We ran r²SCAN+rVV10 on MoCl$_5$ on an initially clean TiO$_2$(101) surface, anatase polymorph (not dissociated, surface concentration 0.86E14 cm-2) and found that its shortest bond from adsorbate Cl to surface Ti is 2.50 Å, its shortest bond from adsorbate Mo to surface O is 1.81 Å and its largest change in Mo-Cl bond length on adsorption is 0.358 Å.
We ran rev-vdW-DF2 on Cl$_2$ on NH-covered TiN(111) (θ = 1 ML NH, next-layer N sites) (coverage 1.08 per nm², reacted: split into 2 × Cl (on Ti), 1 Cl-Cl bond opened) (remark: an idealized termination) and found that its shortest bond from adsorbate Cl to surface Ti is 2.39 Å.